Simulation summary

According to GGA-PBEsol, V3GaO8 in Cm (-3.6% uniaxial strain along [010], other dimensions held) (remark: without LO-TO splitting) has an ω_max(Γ) of 950 1/cm.

According to GGA-PBEsol, In4BAs2PSb2 in Cm has a formation energy per atom of 0.01 eV atom⁻¹.